Simulation summary

Compound, Symmetry, Case, Theory, Result
ordered GaSe0.5S0.5, Pmn21, -, PBEsol, a-axis lattice constant 3.761 Å; lattice parameter b 9.883 Å; unit cell dimension c 4.548 Å; mass density 4.921 g/cm3; mean distance to the closest neighbouring atom 2.410 Å; shortest interatomic distance 2.347 Å
VBrCl, Cm, "Br-site S, substitution level 1/12", PBE+D3(BJ), a-axis lattice constant 6.022 Å; lattice parameter b 3.657 Å; unit cell dimension c 5.994 Å; average distance from the dopant site to its 3 nearest neighbors 2.328 Å; change in cell volume per atom -1.164 %
KRbBrI, R3m, "Br-site Te, substitution level 1/7", LDA, a-axis lattice constant 4.816 Å; unit cell dimension c 23.28 Å; average distance from the dopant site to its 6 nearest neighbors 3.469 Å; change in cell volume per atom 1.485 %
Ni2AsBi, P-6m2, -, PBEsol, a-axis lattice constant 3.813 Å; unit cell dimension c 5.204 Å; mass density 10.17 g/cm3; mean distance to the closest neighbouring atom 2.466 Å; shortest interatomic distance 2.373 Å
Cu3CdAl8, Cmmm, "Ag substituting for Cu (site 2 of 2), 1 in 6", PBEsol, a-axis lattice constant 8.219 Å; lattice parameter b 12.11 Å; unit cell dimension c 4.102 Å; average distance from the dopant site to its 8 nearest neighbors 2.597 Å; change in cell volume per atom 1.931 %
GaSbP6, R3m, "Ga-site Zn, (0001) biaxial strain ε∥ = +2% (ordered-cell indexing), 1 of 4 sublattice sites", PBEsol, a-axis lattice constant 7.413 Å; unit cell dimension c 9.594 Å; average distance from the dopant site to its 6 nearest neighbors 2.733 Å; change in cell volume per atom -0.058 %
SnSi5C4Ge2, P1, -, r2SCAN, a-axis lattice constant 3.418 Å; lattice parameter b 5.982 Å; unit cell dimension c 9.028 Å
TiNiAl4, Amm2, -, PBEsol, a-axis lattice constant 3.820 Å; lattice parameter b 3.922 Å; unit cell dimension c 11.50 Å; mass density 4.134 g/cm3; mean distance to the closest neighbouring atom 2.579 Å; shortest interatomic distance 2.494 Å
argutite (GeO2), -, "Ge-site In, substitution level 1/8", PBEsol, a-axis lattice constant 4.504 Å; unit cell dimension c 2.932 Å; average distance from the dopant site to its 6 nearest neighbors 2.081 Å; change in cell volume per atom 5.196 %
Al2NP, R-3m, "N-site C, 14.3% C-doped", r2SCAN, a-axis lattice constant 3.136 Å; unit cell dimension c 16.60 Å; average distance from the dopant site to its 6 nearest neighbors 2.109 Å; change in cell volume per atom -0.095 %
B2 PdMn, Pm-3m, "Pt substituting for Mn, 1 in 16", PBE, a-axis lattice constant 3.110 Å; average distance from the dopant site to its 8 nearest neighbors 2.755 Å; change in cell volume per atom 0.280 %
MgHgS2, R3m, "As substituting for S (next to 1 Hg and 3 Mg), 1 in 14", PBE, a-axis lattice constant 4.156 Å; unit cell dimension c 20.21 Å; average distance from the dopant site to its 4 nearest neighbors 2.593 Å; change in cell volume per atom 1.111 %